Computed values

| Crystal | Symmetry | System | Theory | Remark | Bulk modulus [GPa] | measured |
|---|---|---|---|---|---|---|
| monoclinic NiPdPt2Si4 | Pm | - | PET-OMat-S (machine-learned potential) | - | 162 | - |
| Li3Na | Fm-3m | - | PBEsol | - | 12 | - |
| K2AgF4 | I4/mmm | - | PET-MAD-S 1.6 (machine-learned potential) | - | 45 | - |
| cubic PtTiSi | F-43m | in the TiNiSi lattice | PBEsol | - | 356 | - |
| orthorhombic HfTiSe4 | Imma | - | PET-MAD-S 1.6 (machine-learned potential) | - | 44 | - |
| cubic HgNi3C | Pm-3m | - | PBE | - | 190 | - |
| InAlPAs | Pmm2 | - | PET-OMat-S (machine-learned potential) | - | 63 | - |
| ZnTe | - | - | SevenNet-0 (machine-learned potential) | - | 43 | bulk modulus 50.9 GPa |
| SnSi7 | P-43m | on the lattice of GeSi7 | PET-OMat-S (machine-learned potential) | - | 99 | - |
| rock-salt YS | Fm-3m | - | r2SCAN | - | 100 | bulk modulus 93 GPa |
| cubic Al2RhLi | Fm-3m | - | r2SCAN | - | 130 | - |
| monoclinic Nb3HfSi4 | Pm | - | PET-MAD-S 1.6 (machine-learned potential) | - | 181 | - |
| cubic TiBaO3 | Pm-3m | - | PBEsol | - | 178 | bulk modulus 200 GPa (cubic perovskite) |
| ScCuOSe | Pmm2 | - | MACE-MPA-0 (machine-learned potential) | - | 83 | - |
| GdGa3O6 | Cm | - | MACE-MPA-0+D3(BJ) (machine-learned potential) | - | 128 | - |
| Ba3O2Se | P-3m1 | - | PBEsol | - | 59 | - |
| trigonal WSnS2Se2 | P3m1 | - | rVV10 | - | 42 | - |
| trigonal HgSrBaP2 | P3m1 | - | PET-OMAD-S (machine-learned potential) | - | 43 | - |
| tetragonal CuCdCa2S4 | P4/mmm | - | PET-OMAD-S (machine-learned potential) | - | 70 | - |
| trigonal CrLiS2 | P-3m1 | - | PBEsol | not the ground state | 69 | - |
| Ga3AlP4 | P-4m2 | - | LDA | - | 90 | - |
| InScN2 | P3m1 | - | PBE | - | 130 | - |
| bcc Fe | Im-3m | - | PBEsol | - | 224 | bulk modulus 168.3 GPa (isothermal) |
| orthorhombic Hg2CdTe3 | Imm2 | - | RPBE | - | 38 | - |